Computed values

compound	case	functional	remark	Zn 1s binding energy shift in the initial-state approximation, relative to the Zn mean in the pristine film [eV]	ΔE$_B$(Zn 1s, initial state) with respect to the same site in the defect-free cell [eV]
underdense amorphous InGaZnO$_4$ of density 4.75 g/cm³	Zn atom (bonded to 4 O; 3.17 Å from the defect) at an O vacancy holding one H (charge +1; as H on metal; the missing O was bonded to 3 In; nearest metals In at 1.9 Å, In at 2.1 Å, In at 2.1 Å, Zn at 3.2 Å and Zn at 3.4 Å)	r2SCAN	not checked against measurements; a learned potential made the glass; without the cell's charged background, about 0.2 eV higher per unit of positive charge; with the core hole its sign may differ	0.22	0.07